{"compound": "GaAlP2 (gallium aluminum phosphide)", "space_group": "P-4m2", "system": "(100)-oriented surface, slab thickness = 13.4 Å", "method": "DFT-LDA", "EA [eV]": 4.81}
{"compound": "CrFeAs2 (chromium iron arsenide)", "space_group": "Pmc2_1", "system": "(010)-oriented surface, slab thickness = 6.0 Å", "method": "DFT (PBEsol)", "average nearest-neighbor distance ⟨d_NN⟩ [Å]": 2.295, "slab thickness between the outermost nuclei [Å]": 4.620, "shortest nearest-neighbor distance [Å]": 2.245}
{"compound": "AlB2N3", "space_group": "P3m1", "system": "(11-20)-oriented surface, slab thickness = 6.9 Å", "method": "DFT (PBEsol)", "average nearest-neighbor distance ⟨d_NN⟩ [Å]": 1.562, "slab thickness between the outermost nuclei [Å]": 6.016, "shortest nearest-neighbor distance [Å]": 1.441}
{"compound": "PbSn4SeTe4", "space_group": "I4mm", "system": "(100)-oriented surface, slab thickness = 4.5 Å", "method": "DFT (PBE)", "average nearest-neighbor distance ⟨d_NN⟩ [Å]": 2.946, "slab thickness between the outermost nuclei [Å]": 3.530, "shortest nearest-neighbor distance [Å]": 2.805}
{"compound": "rocksalt NaF", "system": "(001)-oriented surface, slab thickness = 9.4 Å", "method": "HSE06@PBE", "valence band maximum below the vacuum level [eV]": 8.62}
{"compound": "scheelite HfGeO4", "system": "(101)-oriented surface, slab thickness = 8.8 Å", "method": "DFT (PBEsol)", "average nearest-neighbor distance ⟨d_NN⟩ [Å]": 1.822, "slab thickness between the outermost nuclei [Å]": 8.250, "shortest nearest-neighbor distance [Å]": 1.740}
{"compound": "beta-tin Si", "space_group": "I4_1/amd", "system": "(001)-oriented surface, slab thickness = 4.6 Å", "method": "PET-OMAD-S (machine-learned potential)", "E_surf [J/m2]": 0.96, "expt.": "Si (Fd-3m): surface energy = 1.24 J/m²"}
{"compound": "IrCo2Ni", "system": "(100) film, about 10 Å thick ({100} on the underlying tetragonal axes), with Pt for the outermost Co", "method": "DFT (PBE)", "electron work function [eV]": 5.00}
{"compound": "SnGeO4", "space_group": "Pmn2_1", "system": "(100)-oriented surface, slab thickness = 7.7 Å", "method": "PBEsol+D3(BJ)", "EA [eV]": 6.30}
{"compound": "SrFePdGe2 (strontium iron palladium germanide)", "space_group": "I-4m2", "method": "DFT (PBEsol)", "lattice parameter a [Å]": 4.240, "lattice parameter c [Å]": 10.33, "ρ [g/cm³]": 7.069, "average nearest-neighbor distance ⟨d_NN⟩ [Å]": 2.614, "shortest nearest-neighbor distance [Å]": 2.444}
{"compound": "Co3PdSi4 (cobalt palladium silicide)", "space_group": "R3", "system": "substitutional Ga on the Si site (next to 6 Co, 1 Pd and 6 Si), 25% Ga-doped", "method": "DFT (PBEsol)", "lattice parameter a [Å]": 6.357, "lattice parameter c [Å]": 7.994, "average bond length at the dopant site (13 nearest neighbors) [Å]": 2.623, "ΔV/V (per-atom volumes) [%]": 2.667}
{"compound": "CaH2O2", "space_group": "P-3m1", "system": "nanosheet, layer count 1", "method": "PBEsol+D3(BJ)", "theoretical direct gap E_g,dir [eV]": 3.745}